DFT results

According to PBE0-D3(BJ)/SMD//B3LYP-D4, the aqueous cleavage of the Si-N bond of Si(NH2)3-NHSiH3 (a cluster model of silicon nitride) by water (helped by NH4⁺) (3 further explicit waters, etchant at 1 mol/L, associative path) (remark: this method missed its lab check; probably overstates the barrier, as another protonated group would leave first; ωB97M-V's Si-N barriers are far below those from measured etch rates) has a Gibbs free energy barrier at 25 °C (largest rise from the reactants or any preceding minimum) of 43.5 kJ/mol and a common logarithm of the transition-state theory (TST) rate per bond per second in 1 molar etchant at 25 °C of 5.2. At the PBE0-D3(BJ)/SMD//B3LYP-D4 level, the aqueous oxidation of the Si-Si bond of Si(OH)3-SiH3 (a cluster model of silicon) by H2O2 with F⁻ (3 extra waters included explicitly, relative to the preassociated etchant at 1 M, multistep oxidation path) (remark: this method missed its lab check) shows a Gibbs free energy barrier at 25 °C (largest rise from the reactants or any preceding minimum) of 69.9 kJ/mol and a log10 of the per-bond transition state theory rate in s⁻¹ at 25 °C with 1 M preformed etchant complex of 0.5. At the r2SCAN-D4/SMD//B3LYP-D4 level, Si–O bond rupture in Si(OH)F$_{2}$-OH on reaction with H$_{3}$PO$_{4}$ in aqueous medium (associative pathway, 3 additional explicit waters, etchant concentration 1 mol/L) (remark: this method missed its lab check) shows a Gibbs free energy barrier at 25 °C (largest rise from the reactants or any preceding minimum) of 29.0 kJ/mol and a common logarithm of the transition-state theory (TST) rate per bond per second in 1 molar etchant at 25 °C of 7.7. At the ωB97M-V/SMD//B3LYP-D4 level, the aqueous cleavage of the Si-Si bond of SiH2(SiH3)-SiH3 (a cluster model of silicon) by OH⁻ with N(CH3)4⁺ (3 further explicit waters, etchant at 1 mol/L, its parts already together, associative path) (remark: this method missed its lab check) shows a Gibbs free energy barrier at 25 °C (largest rise from the reactants or any preceding minimum) of 45.8 kJ/mol and a log10 of the per-bond transition state theory rate in s⁻¹ at 25 °C with 1 M preformed etchant complex of 4.8. According to ωB97M-V/SMD//B3LYP-D4, the aqueous cleavage of the In-O bond of [In(OH)3-OSi(OH)3]⁻ (a cluster model of a silicate of In) by H2O2 (keeping its O-O bond) (3 further explicit waters, etchant at 1 mol/L, a path on which the metal first binds the new group) (remark: this method missed its lab check; the metal has fewer neighbors than in many solids, so may react far more easily than its film; the metal may hold too few waters; ωB97M-V's barriers on metals are below measured ones; forms with a further bridge, which can be much lower, were left out) has a Gibbs free energy barrier at 25 °C (largest rise from the reactants or any preceding minimum) of 38.5 kJ/mol and a common logarithm of the transition-state theory (TST) rate per bond per second in 1 molar etchant at 25 °C of 6.0. At the ωB97M-V/C-PCM//B3LYP-D4 level, the breaking of the Si–O bond by an aqueous HF$_{2}$⁻ ion in a Si(NH$_{2}$)(OH)$_{2}$-OSiH$_{3}$ cluster representing silicon oxynitride (associative pathway, 3 additional explicit waters, etchant concentration 1 mol/L) (remark: this method missed its lab check; probably overstates the barrier, as another protonated group would leave first) shows a Gibbs free energy barrier at 25 °C (largest rise from the reactants or any preceding minimum) of 55.5 kJ/mol and a common logarithm of the transition-state theory (TST) rate per bond per second in 1 molar etchant at 25 °C of 3.1. According to ωB97M-V/SMD//B3LYP-D4, the aqueous-phase reaction of HF, aided by H$_{3}$O⁺, with the silicon nitride model compound Si(NH$_{2}$)$_{3}$-NHSiF$_{3}$ to break the Si–N bond (associative alternative to the most favorable pathway found, 1 M etchant as a preformed complex, 3 added explicit waters) (remark: this method missed its lab check; ωB97M-V's Si-N barriers are far below those from measured etch rates) has a Gibbs free energy barrier at 25 °C (largest rise from the reactants or any preceding minimum) of 97.1 kJ/mol. At the PBE0-D3(BJ)/SMD//B3LYP-D4 level, HCl-mediated Si–N bond cleavage in the Si(NH$_{2}$)$_{3}$-NHSiH$_{3}$ cluster model of SiN_x in water (associative route in 1 M pre-associated etchant with 3 extra explicit solvent waters) (remark: this method missed its lab check; probably overstates the barrier, as another protonated group would leave first; ωB97M-V's Si-N barriers are far below those from measured etch rates) shows a Gibbs free energy barrier at 25 °C (largest rise from the reactants or any preceding minimum, including off-path minima) of 131.4 kJ/mol and a log10 of the per-bond transition state theory rate in s⁻¹ at 25 °C with 1 M preformed etchant complex of -10.2. According to PBE0-D3(BJ)/SMD//B3LYP-D4, the aqueous cleavage of the Si-Ge bond of SiH(GeH3)2-GeH3 (a cluster model of SiGe) by HF (3 further explicit waters, etchant at 1 mol/L, an alternative to the lowest path found, direct path with no adduct) (remark: this method missed its lab check; ωB97M-V's barriers for Ge and SiGe are far above those from measured etch rates) has a Gibbs free energy barrier at 25 °C (largest rise from the reactants or any preceding minimum) of 121.7 kJ/mol. At the PBE0-D3(BJ)/SMD//B3LYP-D4 level, the aqueous Si(OSiH$_{3}$)(OH)$_{2}$-OSiH$_{3}$ + HF reaction (Si–O cleavage, SiO$_{2}$ cluster model) (associative pathway, 6 additional explicit waters, etchant concentration 1 mol/L) (remark: this method missed its lab check) shows a Gibbs free energy barrier at 25 °C (largest rise from the reactants or any preceding minimum) of 61.7 kJ/mol and a common logarithm of the transition-state theory (TST) rate per bond per second in 1 molar etchant at 25 °C of 2.0. According to ωB97M-V/SMD//B3LYP-D4, the aqueous cleavage of the Si-Si bond of Si(SiH3)F2-SiH3 (a cluster model of silicon) by two HF (3 further explicit waters, etchant at 1 mol/L, its parts already together, an alternative to the lowest path found, associative path) (remark: this method missed its lab check; the vibrations don't confirm a saddle) has a Gibbs free energy barrier at 25 °C (largest rise from the reactants or any preceding minimum) of 89.7 kJ/mol. According to r2SCAN-D4/SMD//B3LYP-D4, the aqueous Si(OSiH$_{3}$)$_{2}$F-OSiH$_{3}$ + H$_{3}$PO$_{4}$ reaction (Si–O cleavage, SiO$_{2}$ cluster model) (3 additional explicit waters, etchant concentration 1 mol/L, associative mechanism, alternative to the lowest-energy path located) (remark: this method missed its lab check) has a Gibbs free energy barrier at 25 °C (largest rise from the reactants or any preceding minimum) of 52.9 kJ/mol. According to PBE0-D3(BJ)/SMD//B3LYP-D4, Si–O bond cleavage in Si(OH)$_{3}$-OSiF$_{3}$ (a cluster model of SiO$_{2}$) by HF together with H$_{3}$O⁺ in aqueous solution (associative route in 1 M pre-associated etchant with 3 extra explicit solvent waters) (remark: this method missed its lab check) has a Gibbs free energy barrier at 25 °C (largest rise from the reactants or any preceding minimum) of 50.2 kJ/mol and a log10 of the per-bond transition state theory rate in s⁻¹ at 25 °C with 1 M preformed etchant complex of 4.0. At the ωB97M-V/C-PCM//B3LYP-D4 level, the aqueous oxidation of the Si-H bond of SiH-H on an edge of a ten-atom cage cut from silicon and capped with H, as on a (100) face (a cluster model of silicon) by H2O2 (3 further explicit waters, etchant at 1 mol/L, multistep oxidation) (remark: this method missed its lab check) shows a Gibbs free energy barrier at 25 °C (largest rise from the reactants or any preceding minimum) of 142.9 kJ/mol and a common logarithm of the transition-state theory (TST) rate per bond per second in 1 molar etchant at 25 °C of -12.2. At the PBE0-D3(BJ)/SMD//B3LYP-D4 level, the scission of the Si-N bond of Si(OH)$_{3}$-N(SiH$_{3}$)$_{2}$ (a Si3N4 model cluster) by H$_{2}$PO$_{4}$⁻ in aqueous solution (3 additional explicit waters, etchant concentration 1 mol/L, associative mechanism, alternative to the lowest-energy path located) (remark: this method missed its lab check; ωB97M-V's Si-N barriers are far below those from measured etch rates) shows a Gibbs free energy barrier at 25 °C (largest rise from the reactants or any preceding minimum) of 66.0 kJ/mol. According to ωB97M-V/SMD//B3LYP-D4, the aqueous cleavage of the Si-Si bond of SiH(GeH3)2-SiH3 (a cluster model of SiGe) by water (3 further explicit waters, in pure water, direct path with no adduct) (remark: this method missed its lab check) has a Gibbs free energy barrier at 25 °C (largest rise from the reactants or any preceding minimum) of 148.3 kJ/mol and a log₁₀(k$_{TST}$/s⁻¹) per bond (pure H₂O, 25 °C) of -13.2. According to PBE0-D3(BJ)/SMD//B3LYP-D4, the aqueous cleavage of the Si-N bond of Si(NH2)3-N(CH3)SiH3 (a cluster model of SiCN) by OH⁻ (3 further explicit waters, etchant at 1 mol/L, associative path) (remark: this method missed its lab check; ωB97M-V's Si-N barriers are far below those from measured etch rates) has a Gibbs free energy barrier at 25 °C (largest rise from the reactants or any preceding minimum) of 67.7 kJ/mol and a common logarithm of the transition-state theory (TST) rate per bond per second in 1 molar etchant at 25 °C of 0.9. According to ωB97M-V/SMD//B3LYP-D4, the aqueous cleavage of the Si-N bond of Si(OH)3-NHCH3 (a cluster model of SiCN) by water (helped by H3PO4) (3 further explicit waters, etchant at 1 mol/L, associative path) (remark: this method missed its lab check; ωB97M-V's Si-N barriers are far below those from measured etch rates) has a Gibbs free energy barrier at 25 °C (largest rise from the reactants or any preceding minimum, including off-path minima) of 39.0 kJ/mol and a common logarithm of the transition-state theory (TST) rate per bond per second in 1 molar etchant at 25 °C of 6.0. According to r2SCAN-D4/SMD//B3LYP-D4, the aqueous GeF$_{3}$-SnH$_{3}$ + HF reaction (Ge–Sn cleavage, GeSn cluster model) (associative pathway, 3 additional explicit waters, etchant concentration 1 mol/L) (remark: this method missed its lab check) has a Gibbs free energy barrier at 25 °C (largest rise from the reactants or any preceding minimum) of 158.7 kJ/mol and a common logarithm of the transition-state theory (TST) rate per bond per second in 1 molar etchant at 25 °C of -15.0. According to LC-ωPBE-D3(BJ)/SMD//B3LYP-D4, water-induced Y–O bond scission in aqueous Y(OH)F(H$_{2}$O)-OY(OH)$_{2}$(H$_{2}$O) (a molecular model of Y$_{2}$O$_{3}$) (hydrolytic cleavage in neat water with 3 additional explicit waters) (remark: this method missed its lab check; the metal has fewer neighbors than in many solids, so may react far more easily than its film; the metal may hold too few waters; ωB97M-V's barriers on metals are below measured ones; forms with a further bridge, which can be much lower, were left out) has a Gibbs free energy barrier at 25 °C (largest rise from the reactants or any preceding minimum) of 42.1 kJ/mol and a log₁₀(k$_{TST}$/s⁻¹) per bond (pure H₂O, 25 °C) of 5.4. According to PBE0-D3(BJ)/SMD//B3LYP-D4, the aqueous Si(OSiH$_{3}$)$_{2}$F-OSiH$_{3}$ + HCl reaction (Si–O cleavage, SiO$_{2}$ cluster model) (3 extra waters included explicitly, relative to the preassociated etchant at 1 M, direct path without adduct, other than the lowest found) (remark: this method missed its lab check) has a Gibbs free energy barrier at 25 °C (largest rise from the reactants or any preceding minimum) of 98.6 kJ/mol. At the LC-ωPBE-D3(BJ)/SMD//B3LYP-D4 level, the Ga(OH)$_{2}$(H$_{2}$O)-OSi(OH)$_{3}$ + OH⁻ reaction in water (Ga–O bond breaking, Ga silicate cluster model) (hydrolysis reaction, 3 additional explicit waters, etchant concentration 1 mol/L) (remark: this method missed its lab check; the metal has fewer neighbors than in many solids, so may react far more easily than its film; the metal may hold too few waters; ωB97M-V's barriers on metals are below measured ones; forms with a further bridge, which can be much lower, were left out) shows a Gibbs free energy barrier at 25 °C (largest rise from the reactants or any preceding minimum) of 63.5 kJ/mol and a common logarithm of the transition-state theory (TST) rate per bond per second in 1 molar etchant at 25 °C of 1.7. According to LC-ωPBE-D3(BJ)/SMD//B3LYP-D4, the aqueous cleavage of the Si-O bond of Si(OSiH3)2(SiH3)-OSiH3 (a cluster model of silicon's native oxide) by water (associative reaction in pure water with 3 more waters included explicitly) (remark: this method missed its lab check) has a Gibbs free energy barrier at 25 °C (largest rise from the reactants or any preceding minimum) of 94.5 kJ/mol and a log₁₀(k$_{TST}$/s⁻¹) per bond (pure H₂O, 25 °C) of -3.8. At the ωB97M-V/SMD//B3LYP-D4 level, Si–Si bond scission in Si(GeH$_{3}$)$_{2}$(OH)-SiH$_{3}$ (SiGe cluster model) by aqueous F⁻ (associative pathway, 3 additional explicit waters, etchant concentration 1 mol/L) (remark: this method missed its lab check) shows a Gibbs free energy barrier at 25 °C (largest rise from the reactants or any preceding minimum) of 67.0 kJ/mol, a common logarithm of the transition-state theory (TST) rate per bond per second in 1 molar etchant at 25 °C of 1.0 and a log10 of the dilute-limit bimolecular TST rate constant per bond in M⁻¹ s⁻¹ at 25 °C of 1.0.